First-principles data

- hexagonal close-packed lutetium: GGA-PBE D(E) averaged from about 0.2 eV below to about 0.2 eV above EF 1.718 states/eV per atom, avg. Fermi velocity vF 2.922 10⁵ m/s
- SnNbS4 in P3m1, on the lattice of SnPtS4: r²SCAN D(E) averaged from about 0.2 eV below to about 0.2 eV above EF 0.425 states/eV per atom
- Ni5Co3Ge2Si2 in P3m1: r²SCAN D(E) averaged from about 0.4 eV below to about 0.4 eV above EF 0.663 states/eV per atom
- wurtzite aluminum antimonide: r²SCAN bulk modulus 56 GPa [observed: AlSb (zincblende, F-43m): bulk modulus 57 GPa (EDXD)]
- ZnPbS2 in P3m1: MACE-MPA-0 (machine-learned potential) E_f -0.53 eV per atom
- MnNaAsO4 in Pnma: HSEsol (remark: not the ground state) magnetic moment per atom 0.71 μB per atom
- Co2MoSi6 in P-3m1, 5 GPa: MACE-MPA-0 (machine-learned potential) volume per atom 13.4 Å^3/atom
- ZnCdSSe in P3m1: GGA-PBEsol volume per atom 23.5 Å^3/atom
- MoAg in Cmmm, +1.6% biaxial strain in the (001) plane, other dimensions held: GGA-PBEsol D(E) averaged from about 0.2 eV below to about 0.2 eV above EF 0.755 states/eV per atom, avg. Fermi velocity vF 5.342 10⁵ m/s, ΔE vs. the undeformed cell 11.68 meV atom⁻¹, average in-plane normal stress (+ tensile, − compressive) 7.451 GPa
- YLuSe2F2 in R-3m: GGA-PBE length of lattice vector a 4.037 angstrom, c lattice constant 26.74 angstrom, density 6.067 g cm⁻³, mean NN distance 2.581 angstrom, minimum first-shell coordination distance d_min of F 2.357 angstrom, longest F–neighbour distance in the first coordination sphere 2.434 angstrom
- titanium orthosilicate (TiSiO4) in Cmmm, -1.5% axial strain in the [100] direction: MACE-MPA-0+D3(BJ) (machine-learned potential) volume per atom 9.0 Å^3/atom
- NiNa2Cl4 in I41/amd, FM spin arrangement: GGA-PBE magnetic moment per atom 0.29 μB per atom
- SnSb2Se2Te2 in R3m, [1-100] axis strained by +3%, remaining dimensions unchanged: rev-vdW-DF2 mean NN distance 2.946 angstrom, minimum first-shell coordination distance d_min of Se 2.847 angstrom, longest Se–neighbour distance in the first coordination sphere 3.332 angstrom
- BiScO3 in P4mm, at 12 GPa: GGA-PBEsol length of lattice vector a 3.803 angstrom, c lattice constant 4.387 angstrom, density 7.904 g cm⁻³, mean NN distance 2.029 angstrom, minimum first-shell coordination distance d_min of Sc 1.922 angstrom, longest Sc–neighbour distance in the first coordination sphere 1.994 angstrom
- GeSiO4 in I41md: PBEsol+U electron effective mass m* 0.32 m₀
- NiPt2Fe in P4/mmm, -2% axial strain in the [001] direction: revPBE D(E) averaged from about 0.2 eV below to about 0.2 eV above EF 0.796 states/eV per atom, avg. Fermi velocity vF 3.737 10⁵ m/s, near-EF spin polarization -53.93 %, maximum local spin moment 3.172 μB